formula & space group & case & theory & result \\
\hline
monoclinic BaBiO3 & C2/m & -2% biaxial strain in the (001) plane & hybrid DFT (HSE06) & calculated band gap 0.76 eV \\
ZrS (zirconium sulfide) & P-62m & - & DFT-PBEsol & density of states within about 0.2 eV of the Fermi level 0.332 states/eV per atom \\